Calculated properties

r2SCAN on r2SCAN+rVV10 geometries run on freestanding anatase (I41/amd) TiO2 (100) slab with 8 cation layers, (2×1) cell, NH-for-O substitution at a coverage of 4 per 72 Å² on each side (remark: not checked against measurements; sensitive to the arrangement of H) finished: magnitude of the difference between its faces' vacuum levels = 0.00 eV
CCSD(T)//ωB97X-D3(BJ) run on reaction of SiH3N(CH3)2 with HCOOH to form SiH3OCHO and HN(CH3)2 in the gas phase (remark: the same calculation in ωB97M-V missed its lab check on activation energies) finished: activation enthalpy at 298 K (from separated reactants, singlet path) = -27.1 kJ/mol
r2SCAN-D4/SMD//B3LYP-D4 run on aqueous Ge-Si scission with the HF/H3O⁺ pair as the etchant (Ge(SiH3)(OH)2-SiH3 cluster for SiGe), explicit solvation by 3 extra waters, 1 molar etchant in preassociated form, associative channel (remark: this method missed its lab check; ωB97M-V's barriers for Ge and SiGe are far above those from measured etch rates) finished: Gibbs energy barrier at 25 °C (largest rise from the reactants or any minimum reached first) = 157.3 kJ/mol, log10 of the Eyring rate per bond in s⁻¹ (25 °C, 1 mol/L of preassociated etchant) = -14.8
ωB97M-V//ωB97X-D3(BJ) run on the gas-phase dissociation Nb(NtBu)Cl⁻ → NbCl + NtBu⁻ (remark: not checked against measurements; a ground state's spin is unsure) finished: dissociation energy at 0 K = 6.44 eV
transition-state theory on r2SCAN+rVV10 run on (2×1)-reconstructed Si(100) carrying one H on every dimer atom, etch step (*Si)SiF3 + HF(g) + HF(g) → *SiH + HF(g) + SiF4(g) (HF breaking the last Si-Si back bond, with a second HF as the proton's relay; once the site has reacted with 2 HF), 1.18 nm² surface cell (remark: this method missed its lab check on barriers) finished: log10 of the rate constant of crossing the barrier in s⁻¹ (from the adsorbed state, 25 °C) = -12.1, log10 of the rate constant of crossing the barrier in s⁻¹ (from the adsorbed state, 250 °C) = -1.8, log10 of the rate constant of crossing the barrier in s⁻¹ (from the adsorbed state, 600 °C) = 3.7
HSE06 on r2SCAN geometries run on a-In–Ga–Zn–O with cation ratio In:Ga:Zn = 3:1:2, O atom (bonded to 1 In and 3 Zn; 2.69 Å from the defect) at interstitial H (charge -1; as H on metal; nearest metals In at 1.7 Å, Zn at 2.4 Å, Zn at 2.4 Å, Zn at 2.5 Å and In at 2.8 Å) (remark: such values missed their lab check; a learned potential made the glass; usually not the lowest form at this charge) finished: quadrupole coupling C_Q of ¹⁷O = 4.15 MHz
DFT (PBEsol) run on NaCl-type Ga0.75Sc0.25N with Lu substituting 12.5% of the cations, cell and ions relaxed to zero stress, single Ga30Sc12Lu6N48 SQS cell (remark: the same calculation in r2SCAN+rVV10 missed its lab check) finished: energy relative to the wurtzite phase = 309.6 meV per formula unit
r2SCAN meta-GGA run on a-In–Ga–Zn–O with cation ratio In:Ga:Zn = 1:1:2, O atom (bonded to 1 Ga and 2 Zn; 3.70 Å from the defect) at an O vacancy (charge 0; the missing O was bonded to 1 In, 1 Ga and 2 Zn; nearest metals In at 1.5 Å, Zn at 2.2 Å, Zn at 2.3 Å, Ga at 2.7 Å and Zn at 3.5 Å) (remark: such values missed their lab check; a learned potential made the glass) finished: quadrupole coupling C_Q of ¹⁷O = 4.39 MHz, field-gradient asymmetry η = 0.72